HSE06+D3(BJ) run on ordered Ta0.5Nb0.5OI3 [Cm] (remark: doubtful) finished: CBM effective mass = 3.54 m_0
GGA-PBEsol run on TiV2Sb [Ama2] (remark: without LO-TO splitting) finished: highest phonon wavenumber at q = 0 (without LO–TO splitting) = 272 1/cm
EAM (force field) run on CoNi5 [Cmmm] finished: compression modulus = 180 GPa
GGA-PBEsol run on Ag4CuAu3As4 [I-42m] (remark: without LO-TO splitting) finished: highest phonon wavenumber at q = 0 (without LO–TO splitting) = 196 1/cm
HSE06 hybrid DFT run on LiTiRhSn [F-43m] finished: calculated lowest direct bandgap = 2.099 eV
r2SCAN meta-GGA run on Sr4TeSe3 [P4/mmm] finished: calculated Eg = 2.39 eV
r2SCAN+D3(BJ)-ATM run on Nb2GaC MAX phase [P63/mmc], -1.2% biaxial strain in the (11-20) plane finished: volume per atom = 14.1 A^3/atom
PET-OMAD-S (machine-learned potential) run on PtAg3 [P63/mmc] finished: Voigt–Reuss–Hill shear modulus = 47.62 GPa, E_VRH = 128.5 GPa, C11 = 204.2 GPa, C12 = 120.5 GPa, C13 = 95.29 GPa, C33 = 245.8 GPa
MACE-MPA-0 (machine-learned potential) run on Y2RuZn [P4/mmm] finished: formation enthalpy = -0.39 eV atom⁻¹
GGA-PBEsol run on Cu2ZnSiS2Te2 [C2], biaxially strained by -1.5% in the (001) plane finished: energy relative to the unstrained structure = 3.349 meV per atom, avg. in-plane stress (+ = tension) = -1.693 GPa
PET-OMat-S (machine-learned potential) run on Zr2TiFe3 [R-3m] finished: Voigt–Reuss–Hill shear modulus = 45.83 GPa, E_VRH = 122.5 GPa, C11 = 220.5 GPa, C12 = 88.36 GPa, C13 = 86.08 GPa, C33 = 169.0 GPa
r2SCAN meta-GGA run on MgAl2Se4 [I-42m], biaxially strained by +3% in the (001) plane finished: volume per atom = 26.0 A^3/atom
MACE-MPA-0 (machine-learned potential) run on Ag3As11 [Cm], (001) plane strained biaxially by +2%, remaining dimensions unchanged (remark: doubtful: a label or description may not fit the structure that was computed) finished: avg. in-plane stress (+ = tension) = 1.526 GPa
GGA-PBEsol run on MgAgCl3 [R-3] finished: calculated Eg = 2.90 eV
HSE06 hybrid DFT run on ordered TiRh2Si0.5Ge0.5 [Cmmm] (remark: without LO-TO splitting) finished: highest phonon wavenumber at q = 0 (without LO–TO splitting) = 369 1/cm
HSE06 hybrid DFT run on Pt3Au2 [R-3m], +4.5% shear strain between [11-20] and [0001] finished: calculated Eg = 0.00 eV
GW (G₀W₀@HSE06) run on KIrS2 [P-3m1] finished: calculated lowest direct bandgap = 2.697 eV
GGA-PBEsol run on LaBrI2 [P21/m] finished: CBM effective mass = 2.16 m_0
SevenNet-l3i5 (machine-learned potential) run on ordered Cs1.5Rb0.5AgP [Pm] finished: formation enthalpy = -0.32 eV atom⁻¹
BEEF-vdW run on Ag2MgGeS2Te2 [Fmm2] finished: D(E) averaged from about 0.2 eV below to about 0.2 eV above EF = 0.099 states/eV per atom
mBEEF run on Sr2LaCu [P4mm] (remark: doubtful) finished: average band velocity magnitude at EF = 2.199 10⁵ m/s
GGA-PBEsol run on LaNi2Mg [R-3m] finished: resistivity–mean free path product in the basal plane = 11.97 10⁻¹⁶ Ω m², ρ0λ along c = 22.03 10⁻¹⁶ Ω m², VRH Poisson's ratio = 0.315, aggregate compressional wave velocity VP = 4.141 km/s, speed of sound (shear waves, polycrystal) = 2.151 km/s, Debye temperature (elastic) = 268.9 K
TM run on ordered MgSe0.4Te0.6 [I-4m2], uniaxial strain ∥ [001]: -0.8% finished: energy relative to the unstrained structure = 0.098 meV per atom, σ (uniaxial, tension positive) = -0.128 GPa
SevenNet-0 (machine-learned potential) run on ordered Ba0.8Sr0.2Te [R-3m] finished: compression modulus = 25 GPa